DFT results

Within r2SCAN+rVV10, Ni(Se) (site 2 of 3) in zirconium selenide (ZrSe₃) in #11 (1-in-24 replacement) is found to have a change in volume per atom of -0.528 %.